| formula | case | theory | remark | result |
|---|---|---|---|---|
| NH3 binding to [Ir(NH3)4(H2O)2]³⁺ in water (giving [Ir(NH3)5(H2O)]³⁺ + H2O) | - | r2SCAN-D4/SMD//B3LYP-D4 with 12 explicit outer waters | the same calculation in ωB97M-V/SMD missed its lab check; the method's mean absolute error on like measurements is 1.9 log units | log10 of the association constant at 25 °C 9.7 |
| dissociative ionization of gaseous CH2FCl into CHFCl + H⁺ + 2 e⁻ by electron impact | - | PBE0-D3(BJ)//ωB97X-D3(BJ) | - | thermochemical threshold at 0 K 17.64 eV |
| single gas-phase pair of neutral Li and Pt atoms | head-on impact, CM-frame energies, lowest electronic state obtained | scalar-relativistic ωB97M-V | not checked against measurements; lacks spin-orbit coupling, which matters here | distance of closest approach r_0 at E = 1 eV 1.523 angstrom; distance of closest approach r_0 at E = 3 eV 1.402 angstrom; distance of closest approach r_0 at E = 10 eV 1.195 angstrom; distance of closest approach r_0 at E = 30 eV 0.980 angstrom; distance of closest approach r_0 at E = 100 eV 0.742 angstrom |
| polar tetragonal (P4mm) BaTiO3(001) slab between the (001) faces of two short-circuited gold electrodes | 16 cation planes thick, ending in TiO2 below and BaO above, fcc Au strained to fit the film, abrupt single-domain model, polarized toward the top interface, planes counted from the interface that the polarization points away from | r2SCAN+rVV10 | not checked against measurements | mean net Bader charge on the cations of cation layer 7 2.30 e; mean net Bader charge on the cations of cation layer 8 1.56 e; mean net Bader charge on the cations of cation layer 9 2.30 e; mean net Bader charge on the cations of cation layer 10 1.56 e; mean net Bader charge on the cations of cation layer 11 2.30 e; mean net Bader charge on the cations of cation layer 12 1.56 e |
| cleavage of free AlH(OSiH3)⁺ into AlH and SiH3O with the charge remaining on AlH | - | ωB97M-V//ωB97X-D3(BJ) | not checked against measurements | 0 K dissociation energy 5.46 eV |
| α-Al2O3 (0001) (hydroxylated, bridging OH: 15.3 nm⁻²) | surface O atom (bonded to H and 2 Al, and to Hf of the adsorbate; donating 2 H bonds to O; level with the adsorbate-free surface's top heavy atom; one of 2 alike) beside the adsorbed product of the step O-H* + HfCl4 → O-HfCl3* + HCl, coverage = 0.73/nm2 | r2SCAN+rVV10 | the product may have lower forms | r(O-H) 0.98 angstrom; shortest O-Al bond distance 1.86 angstrom; longest O–Al bond length 2.08 angstrom; O–Hf bond length to the adsorbate 2.25 angstrom; shortest H···O distance as hydrogen-bond donor 2.01 angstrom |
| (111) surface of cubic (Fm-3m) ZrO2 | bare, lowest termination found | r2SCAN+rVV10 | not checked against measurements; keeps its phase only while its symmetry is held | surface energy 1.27 J/m² |
| one Sb atom on free-standing graphene with a divacancy | - | RPBE on r2SCAN+rVV10 geometries | the same calculation in r2SCAN+rVV10 missed its lab check | binding strength at the deepest site, measured from the isolated atom (positive if bound) 2.81 eV; transition-state energy relative to the isolated atom, for passage through the sheet -1.63 eV; ΔE_min (ref. adatom on pristine sheet) -2.89 eV; energy of the penetration transition state referenced to the adatom on the pristine sheet -1.71 eV |